Calculated properties

Q: What does GGA-PBEsol give for Cu3Nb (space group #123)?
A: The volume is 12.9 Å³ per atom.

Q: What does GAM give for ScCoIr2B2 (space group Cccm)?
A: The volume is 11.9 Å³ per atom.

Task: estimate the GGA-PBEsol result for Sr6Cu2AuBi3 (space group Immm).
Answer: volume 30.0 Å³ per atom

Q: What does GGA-PBEsol give for LaO8ScTa2 (space group #5) ((100) in-plane biaxial strain of -2%)?
A: The volume is 11.9 Å³ per atom.